[revTPSS] WMoTeSSe2 (space group Pm) (remark: doubtful: it includes the strain energy of another functional's geometry): enthalpy of mixing ΔH_mix from the Pm end members WMoS2Se2 and WMoTe2Se2 = 10.23 meV/atom